With r2SCAN, we obtain for Ru at the Σ5 (001) twist GB in fcc Rh (one solute atom per 0.72 nm²) (remark: this method missed its lab check) a segregation energy from a substitutional site in bulk Rh (negative if bound) (most stable site) of -0.07 eV.